DFT results

MgAgCu (Imma) | PBE (remark: doubtful: the cell isn't fully relaxed) | average volume per atom 17.3 A^3/atom
Cu$_{12}$Sn$_{2}$SiGe (Fmm2), -1% biaxial strain in the (010) plane | PBE | density of states within about 0.4 eV of the Fermi energy 0.257 states/eV per atom | ⟨σ$_{∥}$⟩ (tension positive) -1.574 GPa
nickel chloride (NiCl$_{2}$), freestanding sheet, +2.4% biaxial strain in its plane | PBE | lowest Γ-point phonon frequency excluding acoustic modes (imaginary reported as negative) 156.6 cm⁻¹
SnSi$_{3}$Ge$_{4}$ (Cm), +1.6% biaxial strain in the (001) plane, other dimensions held | PET-MAD-S 1.6 (machine-learned potential) | E(ε) − E(0) 6.272 meV atom⁻¹ | ⟨σ$_{∥}$⟩ (tension positive) 2.598 GPa
GeAsSe, freestanding sheet | PBE | calculated E$_{g}$ 1.77 eV
PtPdSe4 (P21/c), +2% uniaxial strain along [010] | PBEsol (remark: doubtful: the gap is so narrow that the bands may be crossed or inverted) | calculated minimum direct band gap 0.586 eV
lead pyrophosphate (Pb$_{2}$P$_{2}$O$_{7}$) (P2$_{1}$/c) | HSE06@PBE | calculated minimum direct band gap 5.190 eV
chalcopyrite copper gallium diselenide (I-42d), +1.6% biaxial strain in the (001) plane | SevenNet-0 (machine-learned potential) | E(ε) − E(0) 1.938 meV atom⁻¹ | ⟨σ$_{∥}$⟩ (tension positive) 0.856 GPa